According to r2SCAN, an interstitial Ru atom in wurtzite BeO (remark: the spin is unsure; a lower state may be missing) has a unpaired electrons (charge +5) of 3, a unpaired electrons (charge +4) of 2, a unpaired electrons (charge +3) of 1, a unpaired electrons (charge +2) of 0.0, a unpaired electrons (charge +1) of 1 and a unpaired electrons (charge 0) of 0.0.

According to r2SCAN, a Co atom occupying an Al lattice site in alpha-Al2O3 (space group R-3c) has a unpaired electrons (charge +2) of 2, a unpaired electrons (charge +1) of 1, a unpaired electrons (charge 0) of 0.0, a unpaired electrons (charge -1) of 3, a unpaired electrons (charge -2) of 2 and a local moment on the Co atom (charge +2, in its PAW sphere) of 1.25 μB.

According to r2SCAN, an interstitial Fe atom in AlN (remark: a lower state may be missing) has a unpaired electrons (charge +3) of 1, a unpaired electrons (charge +2) of 0.0, a unpaired electrons (charge +1) of 3, a unpaired electrons (charge 0) of 2, a unpaired electrons (charge -1) of 1 and a local moment on the Fe atom (charge +3, in its PAW sphere) of 0.97 μB.

At the r2SCAN level, Zn on Zr's site in HfZrO4 (space group P-1) (an ordered alloy) shows a unpaired electrons (charge 0) of 0.0, a unpaired electrons (charge -1) of 1 and a unpaired electrons (charge -2) of 0.0.